## Ti2WB2 (P4/mbm), (100) surface, 6.0 Å film
r2SCAN+D3(BJ)-ATM results
surface energy: 3.80 J m⁻²